Computed values

With r2SCAN+rVV10, we obtain for the band of the rock of CH3 bonded to C (mixed with the C-C stretch of CH3 bonded to C; wag of CH2 bonded to C and three Mo; the 3rd highest in wavenumber of 5 such; one mode per cell) at the reacting site after the step ZnEt2 → ZnEt* + Et* on bare Mo(110) (1.1 nm² cell) (remark: the product may have lower forms) a fraction of the band's vibrational character from the assigned motion of 50 %.
Calculations on an Y–Li defect pair (Y$_{Hf}$–Li$_{i}$) in monoclinic HfO$_2$ (charge +1, spin 1/2, about C1 symmetry, nucleus: O with 3 Hf at 2.03 to 2.18 Å, 2.75 Å from the atom with the most spin) with DD-PBE0 on HSE06 geometries (remark: a lower, rearranged state exists; the sign means little, as η is near 1) yield an eQV_zz/h at the ¹⁷O nucleus of -1.51 MHz.
Calculations on the formation of MoP(PF$_3$)$_3$* and NH$_3$* from Mo(NH$_3$)P(PF$_3$)$_3$* on the Mo/N-terminated (001) facet of β-phase Mo$_2$N with rev-vdW-DF2 (remark: this method missed its lab check) yield an E$_{TS}$ − E$_{IS}$, with the adsorbed reactant as initial state of 0.18 eV.
With r2SCAN+rVV10, we obtain for a gain peak (mostly the O-H stretch of weakly hydrogen-bonded OH bonded to Si) in the infrared difference spectrum (after less before, reacting groups only, field normal to the surface, 20 cm-1 line width) of the step O-HfCl3* + O → O-HfOCl2* + Cl (earlier: HfCl4 binds at O-H and loses Cl as HCl) on Q³ α-cristobalite SiO$_2$(101) surface (4.9 SiOH nm⁻²) (slab model with a cell area of 1.6 nm²) (remark: such values missed their lab check in r2SCAN+rVV10; the product may have lower forms) a harmonic vibrational frequency of 3753 cm⁻¹.